{"compound": "monoclinic HfO2", "system": "Sc-N pair (Sc_Hf–N_O), charge -1, spin 1/2, on the O site with 4 Hf at a mean 2.20 Å, about C1 symmetry, nucleus: Sc with 6 O at 2.02 to 2.24 Å and 1 N at 2.53 Å, part of the defect, 2.53 Å from the atom with the most spin", "method": "r2SCAN on HSE06 geometries", "remark": "this charge is never the stable one", "atomic spin population (Voronoi partitioning) [electrons]": 0.025}
{"compound": "4H-SiC", "space_group": "P63mc", "system": "substitutional Be on the C site (Be_C), 4H polytype, charge +1, spin 3/2, on the quasi-cubic site of C, about C3v symmetry, nucleus: Si with 3 C at 1.87 Å and 1 Be at 2.10 Å, 2.1 Å from the atom with the most spin, mean of 3 alike", "method": "r2SCAN on HSE06 geometries", "remark": "this charge is never the stable one", "atomic spin population (Voronoi partitioning) [electrons]": 0.205}
{"compound": "wurtzite AlN", "space_group": "P63mc", "system": "Ti-Hf pair (Ti_Al–Hf_Al), charge 0, spin 1, about C1 symmetry, nucleus: Hf with 4 N at 2.02 to 2.09 Å, part of the defect, 2.91 Å from the atom with the most spin", "method": "DD-PBE0 on HSE06 geometries", "atomic spin population (Voronoi partitioning) [electrons]": 0.255}
{"compound": "C", "space_group": "Fd-3m", "system": "Be on C's site next to Be on C's site, charge +1, spin 1/2, about Cs symmetry, nucleus: C with 3 C at 1.50 to 1.57 Å and 1 Be at 1.60 Å, 4.06 Å from the atom with the most spin", "method": "r2SCAN on HSE06 geometries", "atomic spin population (Voronoi partitioning) [electrons]": 0.074}
{"compound": "diamond-cubic Ge", "space_group": "Fd-3m", "system": "Mn on Ge's site, at the measured lattice, charge -2, spin 5/2, about Td symmetry, nucleus: Mn with 4 Ge at 2.45 to 2.46 Å, part of the defect and with the most spin", "method": "r2SCAN on HSE06 geometries", "atomic spin population (Voronoi partitioning) [electrons]": 4.438}
{"compound": "BN", "space_group": "F-43m", "system": "Si on B's site next to a vacancy of N, charge -1, spin 1/2, about C1 symmetry, nucleus: Si with 3 N at 1.89 to 1.97 Å and 3 B at 2.00 to 2.14 Å, part of the defect, 2.14 Å from the atom with the most spin", "method": "DD-PBE0 on HSE06 geometries", "atomic spin population (Voronoi partitioning) [electrons]": 0.188}
{"compound": "zinc-blende InP", "space_group": "F-43m", "system": "Cd-C pair (Cd_In–C_P), charge -1, spin 1/2, about C3v symmetry, nucleus: In with 4 P at 2.55 to 2.57 Å, 6.57 Å from the atom with the most spin, mean of 3 alike", "method": "DD-PBE0 on HSE06 geometries", "atomic spin population (Voronoi partitioning) [electrons]": 0.005}
{"compound": "rutile TiO2", "system": "substitutional Ag on the Ti site (Ag_Ti), charge 0, spin 1/2, about D2h symmetry, nucleus: Ag with 6 O at 2.00 to 2.09 Å, part of the defect and with the most spin", "method": "DD-PBE0 on HSE06 geometries", "remark": "this charge is never the stable one", "atomic spin population (Voronoi partitioning) [electrons]": 0.376}
{"compound": "zinc-blende SiGe", "system": "substitutional Ir on the Si site (Ir_Si), an ordered alloy, charge 0, spin 1/2, about C3v symmetry, nucleus: Si with 4 Ge at 2.40 Å, 7.78 Å from the atom with the most spin, mean of 3 alike", "method": "DD-PBE0 on HSE06 geometries", "atomic spin population (Voronoi partitioning) [electrons]": 0.010}
{"compound": "wurtzite GaN", "space_group": "P63mc", "system": "Li-Fe pair (Li_i–Fe_Ga), charge 0, spin 2, about Cs symmetry, nucleus: Fe with 4 N at 1.97 to 2.15 Å and 1 Li at 2.33 Å, part of the defect and with the most spin", "method": "HSE", "atomic spin population (Voronoi partitioning) [electrons]": 3.626, "s-orbital spin population in the atom's PAW sphere [electrons]": 0.027, "PAW-sphere p spin population of the atom [electrons]": 0.063, "d-projected spin magnetization within the atom's PAW sphere [electrons]": 3.432}
{"compound": "cassiterite (SnO2)", "system": "substitutional Mn on the Sn site (Mn_Sn), charge 0, spin 3/2, about D2h symmetry, nucleus: Sn with 6 O at 2.06 to 2.09 Å, 3.69 Å from the atom with the most spin, mean of 4 alike", "method": "r2SCAN on HSE06 geometries", "atomic spin population (Voronoi partitioning) [electrons]": 0.002}
{"compound": "ZrHfO4", "space_group": "Pc", "system": "La-C pair (La_Zr–C_O), polar orthorhombic phase, Hf and Zr in alternate (001) planes, charge 0, spin 1/2, on the O site with 1 Hf and 2 Zr at a mean 2.11 Å, about C1 symmetry, nucleus: Hf with 6 O at 1.99 to 2.28 Å and 1 C at 2.16 Å, 2.16 Å from the atom with the most spin", "method": "r2SCAN on HSE06 geometries", "atomic spin population (Voronoi partitioning) [electrons]": -0.005}